{"compound": "clean Co(0001) surface", "system": "Co atom (in C10H8Co; bonded to 10 C, and to Co of the surface) of reacted CoCp2 (split into C10H8Co (on Co) and 2 × H (on Co)), adsorbed at an areal density of 1.19/nm²", "method": "r2SCAN ΔSCF on r2SCAN+rVV10 geometries", "remark": "not checked against measurements; other products may be lower; less sure for a transition metal in a compound", "core-level Co 2p3/2 binding-energy shift (relative to Co bonded to 7 C in gaseous CoCp(CO)2, after adding the adsorbate-free surface's work function) [eV]": -2.03, "initial-state part of the Co 2p3/2 shift (relative to Co bonded to 7 C in gaseous CoCp(CO)2, after adding the adsorbate-free surface's work function) [eV]": 1.17, "final-state (screening) part of the Co 2p3/2 shift (relative to Co bonded to 7 C in gaseous CoCp(CO)2, after adding the adsorbate-free surface's work function) [eV]": -3.20}
{"compound": "clean CoSi2(111) surface with Si–Co–Si trilayer termination", "system": "surface Co atom (bonded to 7 Si, and to Mo of the adsorbate; 0.2 Å below the adsorbate-free surface's top heavy atom) beside reacted MoF6 (split into F4Mo (on Co and Si) and 2 × F (on Si)), adsorbed at an areal density of 0.91/nm²", "method": "r2SCAN ΔSCF on r2SCAN+rVV10 geometries", "remark": "its lab check passed, but had no case like this; other products may be lower", "core-level Co 2p3/2 binding-energy shift (relative to the substrate's own line) [eV]": 0.57, "initial-state part of the Co 2p3/2 shift (relative to the substrate's own line) [eV]": 0.80, "final-state (screening) part of the Co 2p3/2 shift (relative to the substrate's own line) [eV]": -0.23}